HSE06+D3(BJ) run on orthorhombic PtNO2F6 (Cmmm), under an applied pressure of 4 GPa finished: highest spin moment of any atom = 0.564 μ_B
HSE06 run on monoclinic Au6MnHf (C2/m), ε = +3.6% along [010], all other strain components zero finished: magnetic moment = 0.58 μ_B/atom
mBJ run on rhombohedral ZnCd4S5 (R3m) finished: electron effective mass m* = 0.25 m_e
PET-OMat-S (machine-learned potential) run on tetragonal V2TiN (P4/nmm), same cell size and shape as ZrV2N finished: elastic tensor component C44 = 48.98 GPa, Poisson's ratio (Voigt–Reuss–Hill average) = 0.313, longitudinal wave speed c_L in a polycrystal = 6.408 km s⁻¹, v_t (polycrystal) = 3.343 km s⁻¹, θ_D from the mean sound velocity = 471.6 K